DFT results

When CrRhIr6 (space group #123) is calculated with r²SCAN, the ρλ along the worst axis is 12.3 ×10⁻¹⁶ Ω m².
We ran r²SCAN on Ba2AuGe (space group P21/m) and found that its avg. Im ε_inter for λ from 800 to 2500 nm is 15.
When SrLa2Te4 (space group #63) is calculated with r2SCAN+rVV10, the electron DOS mass mde is 0.78 mₑ, the Nc at 300 K is 1.7e+19 per cm³, the energy offset of the second conduction band from the first is 0.00 eV, the effective mass (holes) is 0.87 mₑ, the hole DOS mass mdh is 1.3 mₑ and the effective density of states in the valence band at 300 K is 3.8e+19 per cm³.
When BaMg2ZnSe4 (space group Cmcm) is calculated with r2SCAN+rVV10 shifted to the HSE06 gap, the direct absorption edge (α = 1 μm⁻¹) is 3.15 eV, the theoretical onset energy in excess of the band gap Eg is 0.47 eV, the direct absorption edge (α = 10 μm⁻¹) is 3.91 eV, the 589 nm absorption coefficient due to k-conserving transitions is 0.00 per μm and the theoretical maximum power conversion efficiency of a 0.5 μm thick solar cell from direct absorption is 2.7 %.